Computed values

r²SCAN with HSE06 band edges predicts that Sn on P's site in InAl3P4 in P-43m (an ordered alloy, with the pure elements as reservoirs) (remark: not checked against measurements) has a defect formation enthalpy with the Fermi energy at midgap of 3.04 eV and a stable charge state q at midgap EF of -1 e.
r²SCAN+rVV10 with HSE06 band edges predicts that a substitutional Cu impurity at the Sb site in BiSbTe3 in P2/m (an ordered alloy, with the pure elements as reservoirs) (remark: an unsure finite-size correction; not checked against measurements) has a defect formation enthalpy with the Fermi energy at midgap of 0.44 eV and a stable charge state q at midgap EF of -2 e.